Simulation summary

CaPd₂P₂ (space group I4/mmm, tetragonal) was studied in DFT-r2SCAN, where its heat of formation equals -0.9 eV atom⁻¹.

Within r2SCAN+rVV10, ThSbTe (space group P4/nmm, tetragonal) is found to have a shear modulus μ of 36 GPa and an elastic modulus of 93 GPa.

CrOF (space group P4₂/m, tetragonal) was studied in r2SCAN+U, where its V/N equals 11 Å³ per atom.

Within DFT-PBE, GdMg2 (space group Fd-3m) is found to have a heat of formation of -0.1 eV atom⁻¹.